Relaxed structures from a DFT study of MnCp2 adsorbed on hydroxylated α-Al2O3(0001), with 15.3 bridging OH per nm²

They can include metastable forms and reference structures, such as a clean host or a free molecule. Learned potentials proposed many of the starting structures, and made any amorphous part.

A slab (Al49C10H31MnO84, net moment 5 μB), relaxed in r2SCAN+rVV10 with the first 35 atoms held:
175
Lattice="12.5758 0 0 -6.2879 10.891 0 0 0 28" pbc="T T F"
Al 0.001 0 5
Al 8.085 1.556 5
Al 3.594 3.112 5
Al -0.897 4.668 5
Al 7.187 6.224 5
Al 2.696 7.78 5
Al -1.796 9.335 5
O 11.002 0.59 5.137
O 1.299 1.069 5.137
O 3.871 1.453 5.137
O 6.511 2.146 5.137
O 9.383 2.625 5.137
O -0.621 3.009 5.137
O 2.019 3.702 5.137
O 4.892 4.181 5.137
O 7.464 4.565 5.137
O -2.472 5.258 5.137
O 0.401 5.737 5.137
O 2.972 6.121 5.137
O 5.612 6.814 5.137
O -4.091 7.293 5.137
O -1.519 7.677 5.137
O 1.121 8.369 5.137
O 3.994 8.848 5.137
O 6.565 9.233 5.137
O -3.37 9.925 5.137
O -0.498 10.404 5.137
O 2.074 10.789 5.137
Al 5.391 1.038 6.002
Al 0.899 2.594 6.002
Al 8.984 4.149 6.002
Al 4.492 5.705 6.002
Al 0.001 7.261 6.002
Al -4.49 8.817 6.002
Al 3.594 10.373 6.002
Al 2.695 0.52 6.281
Al 10.78 2.075 6.281
Al 6.289 3.631 6.281
Al 1.797 5.187 6.281
Al -2.694 6.742 6.281
Al 5.39 8.298 6.281
Al 0.899 9.854 6.28
O 4.274 0.066 7.28
O 6.789 0.56 7.278
O 9.597 0.933 7.279
O -0.216 1.622 7.28
O 2.297 2.115 7.277
O 5.107 2.489 7.279
O 7.868 3.177 7.282
O 10.381 3.671 7.278
O 0.614 4.045 7.279
O 3.377 4.733 7.28
O 5.891 5.227 7.278
O 8.699 5.601 7.279
O -1.115 6.288 7.281
O 1.399 6.783 7.278
O 4.208 7.156 7.279
O 6.97 7.845 7.281
O -3.092 8.338 7.277
O -0.283 8.712 7.277
O 2.479 9.401 7.281
O 4.992 9.894 7.279
O -4.775 10.268 7.279
Al -1.795 9.334 8.147
Al 0.001 0 8.151
Al 8.086 1.554 8.153
Al 3.594 3.111 8.152
Al -0.897 4.666 8.151
Al 7.187 6.222 8.152
Al 2.697 7.778 8.15
Al 5.386 1.039 8.611
Al 0.896 2.595 8.612
Al 8.979 4.149 8.612
Al 4.489 5.706 8.613
Al -0.001 7.26 8.61
Al -4.496 8.817 8.611
Al 3.591 10.373 8.612
O 8.36 0.121 9.465
O 11.185 0.478 9.467
O 1.112 0.965 9.466
O 3.867 1.678 9.462
O 6.693 2.032 9.472
O 9.196 2.52 9.467
O -0.624 3.233 9.464
O 2.203 3.59 9.467
O 4.706 4.076 9.467
O 7.462 4.789 9.466
O -2.289 5.145 9.469
O 0.213 5.63 9.466
O 2.969 6.344 9.461
O 5.797 6.702 9.469
O 8.298 7.189 9.466
O -1.521 7.899 9.461
O 1.303 8.258 9.468
O 3.807 8.743 9.466
O 6.564 9.456 9.467
O -3.192 9.811 9.469
O -0.683 10.298 9.46
Al 2.694 0.519 10.388
Al 10.78 2.074 10.387
Al 6.289 3.63 10.391
Al 1.799 5.185 10.391
Al -2.696 6.74 10.381
Al 5.391 8.296 10.392
Al 0.899 9.853 10.386
Al 12.552 0.019 10.72
Al 8.063 1.577 10.725
Al 3.571 3.133 10.723
Al -0.918 4.687 10.723
Al 7.164 6.244 10.724
Al 2.675 7.796 10.719
Al -1.818 9.355 10.712
O 6.942 0.441 11.618
H 4.82 0.616 11.614
O 9.605 1.101 11.569
O -0.423 1.542 11.626
O 2.448 2 11.614
H 0.33 2.157 11.646
O 5.111 2.655 11.573
O 7.662 3.098 11.63
O -2.043 3.557 11.613
O 0.623 4.211 11.569
O 3.168 4.652 11.626
O 6.04 5.111 11.611
O 8.707 5.771 11.571
O -1.314 6.217 11.622
O 1.542 6.67 11.598
H -0.561 6.833 11.613
O 4.214 7.321 11.566
O 6.763 7.765 11.631
O -2.934 8.222 11.617
O -0.282 8.886 11.572
O 2.277 9.322 11.624
O 5.138 9.78 11.608
H 3.034 9.933 11.643
O -4.774 10.445 11.587
O -2.214 10.884 11.6
H 8.415 3.713 11.654
H 3.915 5.273 11.657
H 7.512 8.383 11.663
H 7.347 0.146 12.437
H 2.838 1.726 12.449
H -1.645 3.268 12.438
H 6.43 4.83 12.442
H -2.502 7.913 12.419
H 5.524 9.499 12.441
H 9.774 1.357 12.475
H 5.261 2.927 12.478
H 0.819 4.431 12.479
H 8.863 6.048 12.474
H 1.881 6.412 12.459
H 4.377 7.552 12.48
H -0.157 9.167 12.48
H -4.66 10.789 12.474
H 1.53 8.491 13.662
H -3.092 9.747 13.667
H -0.244 6.463 13.796
H 5.272 0.505 13.924
C 0.202 6.976 14.639
C 1.13 8.054 14.569
C -2.65 10.048 14.606
C 4.743 0.039 14.743
Mn -0.968 8.744 15.544
C 1.453 8.435 15.894
C -3.059 9.657 15.912
C -0.038 6.698 16.015
C 5.014 0.192 16.125
H -3.892 9.01 16.149
H 2.122 9.236 16.175
H -0.673 5.913 16.402
H 5.802 0.793 16.555
C 0.738 7.603 16.786
C -2.207 10.301 16.848
H 0.776 7.644 17.865
H -2.265 10.213 17.923

A slab (Al49C10H31MnO84, net moment 5 μB), relaxed in r2SCAN+rVV10 with the first 35 atoms held:
175
Lattice="12.5758 0 0 -6.2879 10.891 0 0 0 28" pbc="T T F"
Al 0.001 0 5
Al 8.085 1.556 5
Al 3.594 3.112 5
Al -0.897 4.668 5
Al 7.187 6.224 5
Al 2.696 7.78 5
Al -1.796 9.335 5
O 11.002 0.59 5.137
O 1.299 1.069 5.137
O 3.871 1.453 5.137
O 6.511 2.146 5.137
O 9.383 2.625 5.137
O -0.621 3.009 5.137
O 2.019 3.702 5.137
O 4.892 4.181 5.137
O 7.464 4.565 5.137
O -2.472 5.258 5.137
O 0.401 5.737 5.137
O 2.972 6.121 5.137
O 5.612 6.814 5.137
O -4.091 7.293 5.137
O -1.519 7.677 5.137
O 1.121 8.369 5.137
O 3.994 8.848 5.137
O 6.565 9.233 5.137
O -3.37 9.925 5.137
O -0.498 10.404 5.137
O 2.074 10.789 5.137
Al 5.391 1.038 6.002
Al 0.899 2.594 6.002
Al 8.984 4.149 6.002
Al 4.492 5.705 6.002
Al 0.001 7.261 6.002
Al -4.49 8.817 6.002
Al 3.594 10.373 6.002
Al 2.696 0.519 6.281
Al 10.78 2.075 6.281
Al 6.289 3.631 6.281
Al 1.797 5.187 6.281
Al -2.694 6.742 6.281
Al 5.39 8.299 6.28
Al 0.899 9.854 6.28
O 4.275 0.066 7.281
O 6.788 0.559 7.278
O 9.598 0.933 7.279
O -0.216 1.621 7.282
O 2.297 2.115 7.279
O 5.106 2.489 7.279
O 7.869 3.177 7.281
O 10.382 3.67 7.279
O 0.614 4.044 7.28
O 3.377 4.733 7.282
O 5.89 5.226 7.277
O 8.7 5.6 7.278
O -1.114 6.288 7.281
O 1.399 6.782 7.278
O 4.208 7.156 7.278
O 6.971 7.845 7.28
O -3.092 8.339 7.278
O -0.283 8.712 7.279
O 2.478 9.401 7.279
O 4.992 9.895 7.278
O -4.774 10.268 7.278
Al 7.188 6.221 8.148
Al 2.696 7.779 8.148
Al 8.085 1.555 8.151
Al 3.594 3.11 8.153
Al -0.897 4.666 8.153
Al -1.794 9.335 8.151
Al -6.286 10.89 8.15
Al 5.387 1.04 8.612
Al 0.895 2.594 8.614
Al 8.981 4.149 8.613
Al 4.489 5.705 8.611
Al -0.003 7.261 8.612
Al -4.492 8.817 8.61
Al 3.59 10.376 8.611
O 8.358 0.121 9.463
O 11.185 0.478 9.471
O 1.112 0.965 9.468
O 3.869 1.677 9.466
O 6.693 2.036 9.466
O 9.197 2.519 9.468
O -0.623 3.231 9.468
O 2.203 3.59 9.471
O 4.704 4.077 9.469
O 7.46 4.788 9.463
O -2.287 5.145 9.468
O 0.214 5.632 9.468
O 2.97 6.344 9.464
O 5.796 6.701 9.464
O 8.302 7.186 9.462
O -1.52 7.9 9.465
O 1.304 8.257 9.467
O 3.807 8.743 9.461
O 6.564 9.457 9.459
O -3.187 9.813 9.468
O -0.685 10.3 9.465
Al 2.697 0.518 10.388
Al 10.778 2.072 10.397
Al 6.288 3.63 10.392
Al 1.797 5.186 10.389
Al -2.691 6.74 10.388
Al 5.391 8.297 10.378
Al 0.898 9.854 10.386
Al 12.556 0.019 10.72
Al 8.062 1.579 10.721
Al 3.57 3.133 10.726
Al -0.92 4.685 10.726
Al 7.169 6.24 10.715
Al 2.674 7.798 10.717
Al -1.818 9.355 10.722
O 6.927 0.449 11.6
H 4.823 0.601 11.647
O 9.598 1.101 11.574
O -0.423 1.535 11.636
O 2.446 1.999 11.613
O 5.111 2.661 11.573
O 7.658 3.098 11.626
O -2.047 3.555 11.611
O 0.623 4.213 11.571
O 3.174 4.659 11.631
O 6.038 5.121 11.609
H 3.931 5.269 11.634
O 8.707 5.766 11.565
O -1.32 6.208 11.63
O 1.55 6.672 11.613
O 4.217 7.328 11.566
O 6.777 7.773 11.606
O -2.943 8.223 11.609
H 7.529 8.389 11.624
O -0.276 8.881 11.57
O 2.278 9.327 11.614
O 5.14 9.775 11.601
H 3.031 9.943 11.609
O -4.768 10.432 11.568
O -2.219 10.877 11.628
H 0.329 2.151 11.661
H 8.409 3.714 11.655
H -0.567 6.823 11.653
H 2.842 1.714 12.44
H 1.946 6.387 12.44
H -2.555 7.935 12.438
H 5.513 9.487 12.438
H 7.281 0.21 12.459
H 9.738 1.344 12.491
H 5.283 2.913 12.48
H -1.682 3.277 12.454
H 0.784 4.469 12.479
H 6.402 4.85 12.456
H 8.88 5.993 12.478
H 4.369 7.583 12.477
H -0.117 9.147 12.475
H -4.599 10.682 12.476
H 6.332 7.161 13.654
H 2.604 10.128 13.74
H 11.365 0.288 13.861
H 4.033 5.826 14.063
C 5.857 6.996 14.614
C 3.162 10.334 14.644
C 4.479 10.871 14.71
C 4.627 6.309 14.828
Mn 4.327 8.565 15.426
C 6.339 7.421 15.881
C 2.725 10.096 15.981
C 11.134 0.068 16.073
H 7.252 7.971 16.057
C 4.36 6.313 16.223
H 1.753 9.723 16.273
H 12.083 0.419 16.451
H 3.504 5.864 16.706
C 5.417 6.998 16.871
C 3.771 10.482 16.857
H 5.502 7.172 17.933
H 3.749 10.416 17.934
